{"compound": "silanol-terminated SiO2 (α-cristobalite, (101) face) with 4.9 single ≡Si–OH sites per nm²", "system": "Ga atom (bonded to 3 C, and to O of the surface) of intact adsorbed Ga(tBu)3, coverage = 0.61/nm2", "method": "PBEsol ΔSCF on r²SCAN+rVV10 geometries", "remark": "not checked against measurements", "core-level Ga 2p3/2 binding-energy shift (relative to Ga bonded to 3 C in gaseous Ga(tBu)3) [eV]": -1.08}